polar orthorhombic (Pca21) HfO2 with La on 6.25% of the cation sites, Al on 6.25% of the cation sites and compensating vacancies on 3.12% of the O sites (stress-free, one quasi-random Hf28La2Al2O62 cell) was studied in HSE06 (remark: not checked against measurements; the polar phase is strongly distorted), where its calculated band gap (counting any defect levels) equals 5.37 eV.
Within rev-vdW-DF2 with spin-orbit coupling, a 4-layer stack of H-MoTe2 in AbA CaC AbA BcB stacking (sites lettered from the bottom, anions in capitals) (remark: not checked against measurements) is found to have a calculated band gap of 0.75 eV.
an anatase TiO2 supercell of 8 formula units with 4 Ti replaced by Y and 2 O vacancies (lowest-energy configuration found, relaxed to zero stress, space group C2/c) was studied in DD-PBE0 on r2SCAN+rVV10 geometries (remark: not checked against measurements; the anatase cell is probably only metastable; the anatase cell is partly reconstructed), where its calculated band gap equals 6.39 eV.
Within HSE06 on r2SCAN+rVV10 geometries, perovskite SrHfO3 with 4 Ca for Sr in 8 formula units (one quasi-random cell, stress-free, space group Pm) (remark: not checked against measurements) is found to have a calculated band gap of 6.00 eV.
Within LDA, TiO2 in its rutile form (pseudomorphic (100) layer, equibiaxial strain 0%, crystal symmetry P42/mnm) (remark: not checked against measurements) is found to have a calculated band gap of 1.84 eV.
parallel bilayer InSe with AbbA BccB stacking (anion sites in capitals, lowest plane first, at a biaxial strain of -1%) was studied in r2SCAN+rVV10 (remark: not checked against measurements), where its calculated band gap equals 1.71 eV.
polar orthorhombic HfO2 with Ce substituting for 3.12% of the cations (no applied stress, one SQS realization with cell contents Hf31CeO64) was studied in r²SCAN (remark: not checked against measurements), where its calculated band gap (counting any defect levels) equals 2.38 eV.
Within HSE06 on r2SCAN+rVV10 geometries, Mg and V co-doped wurtzite AlN (16.7% and 8.33% of cation sites, respectively) (cell relaxed to zero stress, single Al36Mg8V4N48 SQS, lowest-energy polarization inversion path found with no imposed uniformity, 48 f.u.) is found to have a calculated band gap (at the transition state) of 1.88 eV.
Ruddlesden-Popper Sr3Ti2O7 ((001) film at 0% biaxial strain, space group I4/mmm) was studied in HSE06 on r2SCAN+rVV10 geometries (remark: not checked against measurements), where its calculated band gap equals 3.47 eV.
orthorhombic antipolar HfO2 (space group No. 61, Pbca) containing strontium on 3.12% of its cation sites and charge-balancing oxygen vacancies on 1.56% of its O sites (no applied stress, one SQS realization with cell contents Hf31SrO63) was studied in HSE06 on r2SCAN+rVV10 geometries (remark: not checked against measurements), where its calculated band gap (counting any defect levels) equals 5.92 eV.
Within LDA, Hf0.5Zr0.5O2 (polar orthorhombic Pca2₁) doped with Sr on 3.12% of the cation sublattice and charge-balanced by vacancies on 1.56% of O sites ((111) thin film under -3% biaxial strain, one quasirandom Zr16Hf15SrO63 supercell) (remark: not checked against measurements) is found to have a calculated band gap (counting any defect levels) of 3.60 eV.
Within r2SCAN+rVV10, orthorhombic antipolar HfO2 (space group No. 61, Pbca) containing calcium on 3.12% of its cation sites and charge-balancing oxygen vacancies on 1.56% of its O sites (Hf31CaO63 SQS supercell, one configuration, matched to the polar phase's (001) plane at -2% biaxial strain, own lowest-energy orientation) (remark: not checked against measurements) is found to have a calculated band gap (counting any defect levels) of 4.36 eV.
Within DD-PBE0 on r2SCAN+rVV10 geometries, Ca-doped SrTiO3 perovskite (4 Ca replacing Sr per 8 f.u.) (one quasi-random cell, (001) film at +3% biaxial strain, space group Pm) (remark: not checked against measurements; for one orientation of the dopants) is found to have a calculated band gap of 4.15 eV.
the tetragonal (P42/nmc) phase of Hf0.5Zr0.5O2 doped with Gd on 6.25% of cation sites, with 1.56% of the O sites vacant for charge compensation (Hf15Zr15Gd2O63 SQS supercell, one configuration, matched to the polar phase's (111) plane at 0% biaxial strain, own lowest-energy orientation) was studied in LDA (remark: not checked against measurements; the tetragonal cell is distorted, and is tetragonal only on average; 4f levels left out), where its calculated band gap (counting any defect levels) equals 3.89 eV.
Within HSE06 on r2SCAN+rVV10 geometries, the 180° polarization domain wall on (31-40) in wurtzite-structure ZnO (kinked IDB*, kink spacing 3½ cells, migrating by kink motion, -3% biaxial strain perpendicular to the polar axis) (remark: not checked against measurements; small changes of the gap are unreliable) is found to have a calculated band gap (of a single domain, on the supercell's k-mesh) of 2.50 eV, a calculated band gap (with the walls, on the supercell's k-mesh) of 2.51 eV, a valence band maximum relative to that of a single domain of 0.04 eV and a CBM relative to the single-domain CBM of 0.05 eV.
Within LDA, Al0.75Sc0.25N in the sodium chloride structure with Mg occupying 12.5% of the cation positions and 4.17% of the N positions left vacant to balance the charge (no applied stress, one SQS realization with cell contents Al30Sc12Mg6N46) (remark: the same calculation in HSE06 missed its lab check) is found to have a calculated band gap (counting any defect levels) of 0.89 eV.
Within DD-PBE0 on r2SCAN+rVV10 geometries, rutile TiO2 with 1 Gd for Ti and 1 Ta for Ti in 8 formula units (lowest arrangement found, stress-free, space group P1) (remark: not checked against measurements; 4f levels left out) is found to have a calculated band gap of 3.48 eV.
Within HSE06 on r2SCAN+rVV10 geometries, wz-ZnO:Mg (25 at.% of cations) with Mg in unbroken [0001] columns (no applied stress or strain, modeled with a Zn36Mg12O48 cell) (remark: this method missed its lab check) is found to have a calculated band gap (counting any defect levels) of 3.12 eV.
anatase-phase TiO2 in which 4 Ga and 4 Ta replace Ti atoms in a cell of 8 formula units (lowest-energy configuration found, relaxed to zero stress, space group P2/c) was studied in HSE06 on r2SCAN+rVV10 geometries (remark: not checked against measurements), where its calculated band gap equals 5.16 eV.
Within HSE06 on r2SCAN+rVV10 geometries, polar orthorhombic (Pca21) Hf0.5Zr0.5O2 with Sc on 6.25% of the cation sites and compensating vacancies on 1.56% of the O sites ((111) film at -1% biaxial strain, one quasi-random Hf15Zr15Sc2O63 cell, uniform polarization reversal with oxygen crossing the cation planes, through Pbcm) is found to have a calculated band gap (at the transition state) of 4.90 eV.
Within DD-PBE0 on r2SCAN+rVV10 geometries, perovskite CaTiO3 with 1 Al for Ti and 1 F for O in 8 formula units (lowest arrangement found, stress-free, space group P1) (remark: not checked against measurements) is found to have a calculated band gap of 3.90 eV.
tetragonal (P42/nmc) ZrO2 with Si on 12.5% of the cation sites, with the dopants filling adjacent cation planes in turn, normal to the polar phase's c axis (stress-free, Zr28Si4O64 cell) was studied in HSE06 on r2SCAN+rVV10 geometries (remark: not checked against measurements), where its calculated band gap (counting any defect levels) equals 5.66 eV.
Ca and Ta co-doped wurtzite AlN (16.7% and 8.33% of cation sites, respectively) (no applied stress, one SQS realization with cell contents Al36Ca8Ta4N48) was studied in HSE06 (remark: this method missed its lab check), where its calculated band gap (counting any defect levels) equals 2.90 eV.
polar orthorhombic (Pca21) Hf0.5Zr0.5O2 with Ti on 25% of the cation sites (stress-free, one quasi-random Hf12Zr12Ti8O64 cell, uniform polarization reversal with the polar and spacer layers swapping roles) was studied in HSE06 on r2SCAN+rVV10 geometries, where its calculated band gap (at the transition state) equals 4.73 eV.